Simulation summary

the study of doping limits (r2SCAN+rVV10, against HSE06's band edges) run on SrCaSi (space group P4/nmm) finished: n-type pinning energy below the CBM = -0.71 eV
the study of doping limits (r2SCAN, against HSE06's band edges) run on Zn4O3S (space group I-42m) finished: n-type pinning energy below the CBM = -1.49 eV, p-type doping limit relative to the valence band maximum = 0.71 eV, lower of the n-type and p-type doping limits = -1.49 eV
the study of doping limits (r2SCAN, against HSE06's band edges) run on GeO2 (space group Pbcn) finished: n-type pinning energy below the CBM = -1.18 eV, p-type doping limit relative to the valence band maximum = 1.07 eV
the study of doping limits (r2SCAN, against HSE06's band edges) run on germanium monoxide (GeO) (space group P2_12_12_1) finished: n-type pinning energy below the CBM = 0.26 eV
the study of doping limits (r2SCAN, against HSE06's band edges) run on CaIn2Se4 (space group Cccm) finished: n-type pinning energy below the CBM = 0.53 eV, p-type doping limit relative to the valence band maximum = 0.35 eV
the study of doping limits (r2SCAN+rVV10, against HSE06's band edges) run on mercury cadmium selenide (HgCd2Se3) (space group Cc) finished: n-type pinning energy below the CBM = -0.62 eV, p-type doping limit relative to the valence band maximum = -0.06 eV, lower of the n-type and p-type doping limits = -0.62 eV
the study of doping limits (r2SCAN, against HSE06's band edges) run on Cu2Ga2SeS3 (space group C2) finished: n-type pinning energy below the CBM = 0.63 eV, p-type doping limit relative to the valence band maximum = -0.27 eV
the study of doping limits (r2SCAN, against HSE06's band edges) run on potassium gold hafnium oxide (K5Au3Hf4O12) (space group P-62m) finished: n-type pinning energy below the CBM = 2.81 eV